Simulation summary

crystal; space group; system; method; average nearest-neighbour interatomic distance [Å]; geometric slab thickness excluding atomic radii [Å]; minimum atomic pair distance r_min [Å]
Ga2TeSe; R-3m; (11-20) surface, 5.9 Å film; PBEsol; 2.709; 4.063; 2.654
antifluorite PtK2Cl6; Fm-3m; (111) surface, 11.5 Å film; PBE; 2.578; 8.489; 2.343
In3P2Sb; P3m1; (11-20) surface, 4.3 Å film; PBEsol; 2.541; 3.248; 2.486
VNbN2; P3m1; (11-20) surface, 4.6 Å film; PBEsol; 1.883; 3.292; 1.834